Computed values

Crystal; Symmetry; Functional; Result
Fr2NaCrH6; P-3m1; r²SCAN; average spin moment per Cr atom including induced moments 3 μB
Y4MnSe7; Cm; r2SCAN+rVV10; average spin moment per Mn atom including induced moments 5 μB
KMnW2O8; C2/m; r2SCAN+U; average spin moment per Mn atom including induced moments 4 μB
K3NaTc2O8; C2/m; r²SCAN; average spin moment per Tc atom including induced moments 0.99 μB
PbFe2V2O8F2; C2/m; r2SCAN+U; average spin moment per Fe atom including induced moments 5 μB
YNiNpO6; P-31c; r2SCAN+U; average spin moment per Ni atom including induced moments 2 μB
Ba2CrTaO6; P63/mmc; r²SCAN; average spin moment per Cr atom including induced moments 2.9 μB
CsGeVI6; C2; r2SCAN+U+rVV10; average spin moment per V atom including induced moments 2 μB
Rb2TaBr5Cl; I4mm; r2SCAN+rVV10; average spin moment per Ta atom including induced moments 1 μB
MnTiO3-II; -; r2SCAN+U; average spin moment per Mn atom including induced moments 5 μB
Nb2MoO6; C2/m; r²SCAN; "average spin moment per Nb atom including induced moments 1.01 μB; average spin moment per Mo atom including induced moments 2.51 μB"
Y2CoNiC; P4/mmm; r²SCAN; average spin moment per Co atom including induced moments 0.74 μB
NiNb2O6; P42/mnm; r2SCAN+U; average spin moment per Ni atom including induced moments 2 μB
KCrV2O7; P2/c; r2SCAN+U; average spin moment per Cr atom including induced moments 3 μB
Ga4NbO8; C2/m; r²SCAN; average spin moment per Nb atom including induced moments 0.40 μB
CuMnGaO4; P4122; r2SCAN+U; average spin moment per Mn atom including induced moments 3 μB
Cs3Fe2Cl9; P63/mmc; r2SCAN+U+rVV10; average spin moment per Fe atom including induced moments 5 μB
BaOs2O8; C2/m; r²SCAN; average spin moment per Os atom including induced moments 0.90 μB
K2RhTe3O12; R-3m; r²SCAN; average spin moment per Rh atom including induced moments 0.96 μB
Li2MnSiO4; Pc; r2SCAN+U; average spin moment per Mn atom including induced moments 5 μB
TlCoF5; C2/c; r2SCAN+U; average spin moment per Co atom including induced moments 3 μB
Ba2Fe2Ge2N; C2/m; r²SCAN; average spin moment per Fe atom including induced moments 2.69 μB
Zn2InRuO6; C2/c; r²SCAN; average spin moment per Ru atom including induced moments 2.85 μB
ZnNiP2O7; P-1; r2SCAN+U; average spin moment per Ni atom including induced moments 2 μB
Cs2AgF4; I4/mmm; r²SCAN; average spin moment per Ag atom including induced moments 0.99 μB
CoPt2O6; P-31m; r²SCAN; average spin moment per Co atom including induced moments 4.99 μB
TlCrP2Se7; C2; r2SCAN+rVV10; average spin moment per Cr atom including induced moments 3 μB
MnN2S2; P-1; r2SCAN+rVV10; average spin moment per Mn atom including induced moments 3 μB
Ta2VS6; Cm; r²SCAN; average spin moment per V atom including induced moments 2.75 μB
AcSnRuO6; P-31c; r²SCAN; average spin moment per Ru atom including induced moments 3 μB
Ag3TcBr2Cl6; C2/m; r²SCAN; average spin moment per Tc atom including induced moments 2.02 μB
YFePdSi2; I-4m2; r²SCAN; average spin moment per Fe atom including induced moments 2.24 μB